Computed values

Pb1 Sn1 Te2 [P4/nmm], neutral lead vacancy, 32-atom supercell by PBE -> computed energy of the lowest unoccupied state relative to the highest occupied state 0.000 eV